Computed values

## Li2TaNbO6 in R3, No. 146, Ti atom occupying a Ta lattice site, substituted fraction x = 1/4
DFT (r2SCAN) results
net spin moment of the cell: 1 μB
largest spin moment on one atom: 0.206 μB

## hexagonal Li3Sb in P63/mmc, neutral Li vacancy (9-fold site), under +2.4% of biaxial strain in the (0001) plane, 24-atom cell
DFT-PBEsol results
calculated widest gap near the Fermi level: 0.425 eV
calculated gap between filled and empty levels: 0.000 eV
experimental value: Li3Sb (hexagonal, P63/mmc): band gap = 1.0 eV (n-type photocathode)

## Au2Ag5Zn4 in C2/m, No. 12, Ga atom occupying a Zn lattice site (next to 7 Ag, 2 Au and 3 Zn), substituted fraction x = 1/12
hybrid DFT (HSE06) results
substitution energy: 0.13 eV

## RaCd2P2 in P-3m1, No. 164
BEEF-vdW results
hole mass (harmonic mean over directions): 0.157 m_e